Crystal; System; Theory; Remark; ¹⁷O C_Q [MHz]
a-InGaZnO (In:Ga:Zn = 2:2:1); "O atom (bonded to 2 In, 1 Ga and 1 Zn; 3.14 Å from the defect) at interstitial H (charge +1; as a hydroxyl; nearest metals Zn at 2.3 Å, Zn at 2.5 Å, In at 2.7 Å, Ga at 2.9 Å and Ga at 3.0 Å)"; LAK on r2SCAN geometries; "such values missed their lab check; a learned potential made the glass; includes a lasting rearrangement of the glass"; 2.37